| compound | space group | functional | result |
|---|---|---|---|
| Ca3Ag2Al | P4/mmm | AM05 | D(E) averaged from about 0.2 eV below to about 0.2 eV above E$_F$ 0.656 states/eV per atom |
| MgHg$_5$Se$_4$Te$_2$ | P3m1 | HISS | cell volume per atom 30.4 Å3/atom |